DFT results

SrYSi₄N₇ [P6₃mc, No. 186] was studied in r2SCAN+rVV10, where its bulk modulus K equals 188 GPa.
Li2MgSiSe4 [I-4] was studied in r²SCAN, where its bulk modulus K equals 37 GPa.
Th₂Rh₃Sn₅ [Cmc2₁, No. 36] was studied in r²SCAN, where its bulk modulus K equals 116 GPa.
Within r²SCAN, ZnInAlS₄ [I4̄, No. 82] is found to have a bulk modulus K of 45 GPa.
Within r²SCAN, Cu₇Ga [Fm3̄m, No. 225] is found to have a bulk modulus K of 156 GPa.
Nb₂CoB₂ [P4/mbm, No. 127] was studied in r²SCAN, where its bulk modulus K equals 255 GPa.
Within r²SCAN, DyTi₂Ga₄ [I4/mmm, No. 139] is found to have a bulk modulus K of 103 GPa.
Within r²SCAN, Cs₂LiVO₄ [Cmc2₁, No. 36] is found to have a bulk modulus K of 33 GPa.